Simulation summary

Ge, S<sub>Ge</sub>-In<sub>Ge</sub> complex, in its lowest form at each charge | HSE06 | lowest eigenvalue of the elastic dipole tensor in charge state 0 (positive for lattice expansion) 2.3 eV | median of the three elastic dipole tensor eigenvalues for the defect with charge 0 (positive when the crystal tends to expand) 8.3 eV | largest principal value of the elastic dipole tensor in charge state 0 (positive for lattice expansion) 8.3 eV
diffusion of the Si vacancy along the coincidence interface of Si-terminated CoSi2(111) with N-terminated wurtzite AlN(000-1), matched at 9:13 surface cells, rotated by 13.9°, AlN strained by 0.7% and 0.7% | RPBE (remark: the same calculation in r2SCAN missed its lab check; an idealized interface) | E<sub>segr</sub> vs the same defect in bulk CoSi<sub>2</sub> (<0 = bound) -1.79 eV
clean Cu(110) surface after addition of 5.6 N/nm², recoil ejection of N from the surface, kick along the outward normal to the N atom, which has 4 N-Cu bonds to the surface and is outermost, 0.72 nm² cell at 0 K | r²SCAN | mean N-Cu bond length between it and the substrate before the kick 1.84 angstrom | q<sub>Bader</sub> of the kicked N (before the kick) -1.08 e | average QTAIM charge of the Cu atoms directly bonded to it before the impulse 0.42 e
Sc on the Zr sublattice at the 180° domain boundary on (010) in polar orthorhombic ZrO<sub>2</sub> (Pca2_1, No. 29), with the tetragonal pattern reversed and the polar layers in register, which is locally Pbca, charge -1, defect at (0, 0, 0) of the non-polar parent's cell, one defect per 54 Å² of wall, wall moving with oxygen crossing the cation plane | r2SCAN+rVV10 (remark: not checked against measurements) | ΔE‡ for motion of the undefected domain wall, same area of wall 0.656 eV
an N vacancy with added 2 H near the interface of Si3N4 on the polar faces of GaN, 1.4 Å into the amorphous Si3N4 from interface 2, the N face, (000-1), of GaN against Si3N4 | r²SCAN (remark: one site in one model; not checked against measurements) | final-minus-initial energy of the passivation reaction, exchanging atoms with molecular H<sub>2</sub>, at E<sub>F</sub> = E<sub>v</sub> + E<sub>g</sub>/2 of GaN -1.51 eV
free-standing (110) slab of tetragonal (P42/nmc) ZrO<sub>2</sub> with 6 cation layers, indexed on a 3.6 × 3.6 × 5.2 Å cell, with 1 HCl taken up on each face per 26 Å² cell | r2SCAN+rVV10 (remark: not checked against measurements; it may have no barrier to the lower form; sensitive to the arrangement of H; only metastable) | average bond length of 2-fold coordinated Cl at the surface with the lower vacuum level 2.73 angstrom | avg. Cl Bader charge (bound to 2 cations, lower-E<sub>vac</sub> face) -0.70 e | average bond length of 2-fold coordinated O at the surface with the lower vacuum level 1.98 angstrom | avg. O Bader charge (bound to 2 cations, lower-E<sub>vac</sub> face) -1.20 e | average bond length of 4-fold coordinated O at the surface with the lower vacuum level 2.22 angstrom | avg. O Bader charge (bound to 4 cations, lower-E<sub>vac</sub> face) -1.37 e
Pt on Ru's site in amorphous Ru80P20, mean over sites | r²SCAN (remark: not checked against measurements; a learned potential made the glass) | substitution energy with bulk Pt and bulk Ru as reference states -0.18 eV
La atom inserted into amorphous GeO<sub>2</sub>, mean over cells' lowest sites | r2SCAN+rVV10 on r2SCAN geometries (remark: not checked against measurements; a learned potential made the glass; charge or spin leaves the guest in some cells) | (+/0) charge transition level above the VBM 3.71 eV
O vacancy in amorphous In–Ga–Zn–O with a cation ratio In:Ga:Zn of 4:1:1, mean over 4 sites with 4 In around the O site | HSE06 (remark: a learned potential made the glass; not checked against measurements) | lowest single-hop barrier, charge +2, vacancy moving 0.50 eV
ZrSiO<sub>4</sub> (amorphous), one Ar atom, at one cell's lowest site, centred 2.8 Å from the nearest atom of the undisturbed glass, closest contact Ar to O 2.91 Å, at rest | r2SCAN+rVV10 (remark: a learned potential made the glass) | Bader atomic charge Q(Ar) -0.01 e | largest single-atom displacement of the glass network 0.12 angstrom | deformation energy of the glass 0.04 eV
Si<sub>0.5</sub>Ge<sub>0.5</sub>(100)-(2×1):Cl surface with one Cl bonded to each dimer atom, one impact of a neutral 35 eV Ar atom, incident along the normal, aimed at a point 0.1 Å from the highest atom, which is Cl, on a line that passes 0.10 Å from Cl 2.0 Å above the top and 0.75 Å from Ge at the top, slab at 0 K | RPBE on r2SCAN geometries (remark: not checked against measurements; a longer run might end differently; one trajectory, not a mean) | ΔE from the pre-impact slab and free projectile to the relaxed slab and everything that left it, at rest 4.92 eV
wurtzite ZnO with Na on 4.17% of the cation sites and B on 4.17% of the cation sites, stress-free, one quasi-random Zn44Na2B2O48 cell | HSE06 on r2SCAN+rVV10 geometries (remark: this method missed its lab check) | theoretical energy band gap (counting any defect levels) 2.6 eV
reaction TaH(NH2)Cp2* → TaHCp2(NH)* + H* on N-terminated ε-TaN(10-11) | rev-vdW-DF2 (remark: this method missed its lab check; an adsorbate's ring lies on the surface, and has nearly left its metal) | transition-state energy relative to the adsorbed reactant 0.62 eV
TiN(111) terminated by a full NH layer at the next N lattice sites, reaction N-H* + BCl3 → N-BCl2* + HCl (first ligand exchange), 0.93 nm² cell | r2SCAN+rVV10 (remark: that state lies past the path's highest saddle) | zero-point vibrational energy (ZPVE) correction to the adsorption energy of the reactant before it reacts 0.04 eV
cleavage of Si<sub>3</sub>H<sub>8</sub>* into SiH<sub>3</sub>SiH<sub>2</sub>SiH<sub>2</sub>* and H* on CsCl-structured RuSi(110) with Ru/Si termination and 12.3 preadsorbed O per nm², 0.97 nm² cell | r2SCAN+rVV10//rev-vdW-DF2 (remark: the same calculation in rev-vdW-DF2 missed its lab check on clean surfaces' barriers; the surface itself rearranges; an adsorbed state may be short-lived; the layer rearranges into a lower form than its reference; the layer has a lower arrangement that the search missed; counts from the reactant's rearranged layer; the search may have missed a lower arrangement of the layer; may include a further rebuilding of the surface) | reverse E<sub>a</sub> relative to isolated adsorbed products 0.76 eV
dissociation of AlH(CH<sub>3</sub>)<sub>2</sub>* into AlH(CH<sub>3</sub>)* and CH<sub>3</sub>* on the Al/Sc-terminated Al<sub>3</sub>Sc(111) surface precovered with 10.3 Sc atoms per nm², 1.16 nm² cell | optB88-vdW//rev-vdW-DF2 (remark: the same calculation in rev-vdW-DF2 missed its lab check on clean surfaces' barriers; an adsorbed state may be short-lived; the program warned about an electronic state; further bonds break past the saddle) | reverse E<sub>a</sub> relative to isolated adsorbed products 0.42 eV
Ga_Si substitutional defect near the Si<sub>3</sub>N<sub>4</sub>/Al<sub>0.25</sub>Ga<sub>0.75</sub>N interface, polar-face model, 2.8 Å into the amorphous Si3N4 from interface 2, the N face, (000-1), of Al0.25Ga0.75N against Si3N4, at a site bonded to 4 N | HSE06 (remark: one site in one model; one charge is only metastable; the glass itself may hold the carrier; not converged with the cell's size; this method missed its lab check) | E<sub>t</sub> − E<sub>v</sub> (-2/-3), a-Si<sub>3</sub>N<sub>4</sub> 3.67 eV | trap level (-2/-3) below E<sub>C</sub> of a-Si<sub>3</sub>N<sub>4</sub> 0.78 eV
interstitial C at the metastable form of the coincidence interface of Si-terminated NiSi2(111) with O-terminated α-quartz SiO2(0001), one solute atom per 0.88 nm², matched at 7:4 surface cells, rotated by 19.1°, SiO2 strained by 2.4% and 2.4% | RPBE (remark: the same calculation in r2SCAN missed its lab check; an idealized interface, with no sites tried inside the SiO2; the partner has distorted; the clean interface may be only metastable; the conductor would break within itself first; the fracture surfaces are metastable; the bare oxygen-rich face may have a lower form) | Rice-Wang strengthening energy per solute atom (positive = strengthening, negative = embrittling), solute remaining on the NiSi<sub>2</sub> surface -0.43 eV
AlN, Li<sub>Al</sub>-B<sub>Al</sub> complex, charge -2, atom: Li with 4 N at 2.01 to 2.12 Å, part of the defect | r2SCAN ΔSCF (remark: such values missed their lab check, which had only other elements) | Li 1s BE shift referenced to the lithium-on-aluminum defect with charge -2 0.20 eV | initial-state contribution to the Li 1s core-level shift relative to substitutional Li on the Al site in charge state -2 0.19 eV | final-state component of the Li 1s CLS (vs. Li_Al with q = -2) 0.01 eV
the gas-phase dissociative electron attachment e⁻ + AcOnBu → CH3CH2CH2CH2O + CH3CO⁻, parent molecule: butyl acetate | CCSD(T)//ωB97X-D3(BJ) (remark: not checked against measurements) | minimum energy thermochemically required for the reaction at 0 K 3.84 eV
amorphous Ga-Zn oxide (Ga:Zn = 1:2), Zn atom (bonded to 4 O; to 3 O without the defect; 2.57 Å from the defect) at interstitial H (charge -1; as a hydroxyl; nearest metals Zn at 2.4 Å, Zn at 2.6 Å, Zn at 2.6 Å, Zn at 2.6 Å and Zn at 2.7 Å) | r²SCAN (remark: not checked against measurements; a learned potential made the glass; metals trap two of the electrons, and in HSE06 such forms are almost never as stable as charge +1; includes a lasting rearrangement of the glass; without the cell's charged background, about 0.2 eV higher per unit of positive charge; with the core hole its sign may differ) | Zn 1s binding energy shift in the initial-state approximation, relative to the Zn mean in the pristine film 0.29 eV | Zn 1s binding energy shift without final-state effects, relative to the same atom in the absence of the defect -0.79 eV
MoS<sub>2</sub>, knocked-on molybdenum atom, 2H polytype, bonded to 6 S, 150-atom cell at 0 K, at r2SCAN+rVV10's lattice, kicked along [-1 0.52 0.48 0.11], 36° from pointing at a bonded neighbour, on a line that passes 0.9 Å from the Mo atom 3.0 Å ahead | r2SCAN molecular dynamics (remark: not checked against measurements) | threshold displacement energy for any permanent damage 31.1 eV | displacement threshold energy E<sub>d</sub> for creating a Frenkel pair of any atom 31.1 eV
amorphous In-Ga-Zn oxide (In:Ga:Zn = 5:1:3), O atom (neighbours Ga at 1.88 Å (which has 3 O), In at 2.05 Å (5 O), In at 2.18 Å (6 O); 2.96 Å from the defect) at an O vacancy (charge 0; the missing O was bonded to 1 In, 1 Ga and 1 Zn; nearest metals Ga at 1.4 Å, Zn at 1.6 Å, In at 2.1 Å, Zn at 3.3 Å and Zn at 3.4 Å), 1 eV broadening, energy scale calibrated to ZnO's measured peak | r2SCAN with a full core hole (remark: such values missed their lab check; a learned potential made the glass) | O K-edge XANES onset energy at σ = 0.25 Mb 531.77 eV | center of gravity of the O K-edge absorption from 528 to 548 eV 538.20 eV | location of the 1st of 3 maxima in the O K-edge absorption cross-section 533.4 eV | O K-edge absorption peak energy (2nd of 3 peaks) 536.9 eV | O K-edge absorption peak energy (3rd of 3 peaks) 543.8 eV
C_i near the SiO<sub>2</sub>/4H-SiC(11-20) interface, 2.5 Å into the amorphous SiO2 from interface 2, bonded to 2 O + 1 Si at charge +2, bonded to 2 O + 1 Si at charge -2 | HISS (remark: one site in one model; includes a wider rearrangement of the stack; its rebonding leaves an atom further out short of a bond; the defect moves or rebonds away from this site; not converged with the cell's size; the same calculation in HSE06 missed its lab check) | effective Hubbard correlation energy U of the defect at charge +1 1.53 eV
an adatom of Cl on free-standing monolayer BiOCl | r2SCAN+rVV10+SOC (remark: such values missed their lab check) | (0/-) charge transition level above the VBM 0.90 eV | (0/-) charge transition level below the CBM 1.95 eV | (0/-1) charge transition level relative to the vacuum level -6.84 eV | (-/2-) charge transition level above the VBM 3.43 eV | (-/2-) charge transition level below the CBM -0.58 eV | (-1/-2) charge transition level relative to the vacuum level -4.31 eV
reaction Ru(Me-amd)2(CO)2* → Ru(Me-amd)(CO)2* + Me-amd* on Ru(0001), Me-amd: N,N'-dimethylacetamidinate | r2SCAN+rVV10//rev-vdW-DF2 (remark: the same calculation in rev-vdW-DF2 missed its lab check; DFT didn't follow the whole path) | transition-state energy relative to the adsorbed reactant 0.40 eV | E<sub>TS</sub> − E(gas-phase reactant) -5.13 eV
rutile SnO<sub>2</sub> (P4<sub>2</sub>/mnm, tetragonal), Cr<sub>Sn</sub> defect, charge +2, spin 1, about C2v symmetry, nucleus: Sn with 6 O at 2.02 to 2.21 Å, 4.08 Å from the atom with the most spin, mean of 2 alike | DD-PBE0 on HSE06 geometries | Voronoi spin population of the atom -0.006 electrons
initially clean rutile GeO<sub>2</sub>(110) with 3.7 adsorbed HF molecules per nm², 1.07 nm² cell | r2SCAN+rVV10 (remark: from a provisional projection; sensitive to the slab's thickness) | mean ICOHP per H-O bond, added H with 1 O neighbors -9.09 eV | mean ICOBI per H–O bond, added H with 1 O neighbors 0.74
InAlP<sub>2</sub> (space group P-4m2) in which Ge replaces 6.25% of the Al atoms (6.8×10²⁰ cm⁻³), ordered alloy, periodic array of neutral dopants, at the undoped r2SCAN lattice, no spin-orbit coupling | LAK on r2SCAN geometries (remark: not checked against measurements) | doped-to-undoped conduction band velocity ratio at the filling level for one electron per dopant, corrected for supercell band folding 1 | Bloch character of the unfolded conduction band at the filling level for one electron per dopant atom 94 % | Ge-derived fraction of the conduction band (CB) at the nominal Fermi level for one electron per impurity 6.4 % | conduction-band character from the original atom on the dopant site before substitution, at the one-electron-per-dopant Fermi level 1.3 %
non-crystalline In–Ga–Zn oxide with [In]:[Ga]:[Zn] = 4:2:3, O atom (bonded to 2 In and 2 Zn; 2.75 Å from the defect) at an O vacancy (charge +2; the missing O was bonded to 1 In, 1 Ga and 1 Zn; nearest metals In at 2.3 Å, Zn at 2.7 Å, Zn at 2.7 Å, Ga at 3.2 Å and Ga at 3.4 Å) | r²SCAN (remark: such values missed their lab check; a learned potential made the glass; includes a lasting rearrangement of the glass; the sign means little, as η is near 1) | ¹⁷O quadrupolar coupling constant C_Q -1.31 MHz | quadrupolar asymmetry parameter η<sub>Q</sub> 0.92
gaseous SiMe(NH2)2, name: diamido(methyl)silicon | G0W0@ωB97X-D3(BJ)//ωB97X-D3(BJ) (remark: not checked against measurements) | binding energy of occupied level 1 counted down from the HOMO, degenerate levels counted once 7.1 eV | binding energy of occupied level 2 counted down from the HOMO, degenerate levels counted once 9.7 eV | binding energy of occupied level 3 counted down from the HOMO, degenerate levels counted once 10.0 eV | binding energy of occupied level 4 counted down from the HOMO, degenerate levels counted once 10.4 eV | binding energy of occupied level 5 counted down from the HOMO, degenerate levels counted once 11.0 eV | binding energy of occupied level 6 counted down from the HOMO, degenerate levels counted once 11.8 eV
single Zn adatom at a densely packed step edge of Ir(100) | transition-state theory on PBEsol with r2SCAN+rVV10's prefactor (remark: the same calculation in r2SCAN+rVV10 missed its lab check on barriers) | hopping rate per path along the step edge, at its foot, at 25 °C 900 s⁻¹ | hopping rate per path along the step edge, at its foot, at 100 °C 81000 s⁻¹ | hopping rate per path along the step edge, at its foot, at 250 °C 1.4e+07 s⁻¹ | hopping rate per path along the step edge, at its foot, at 400 °C 2.3e+08 s⁻¹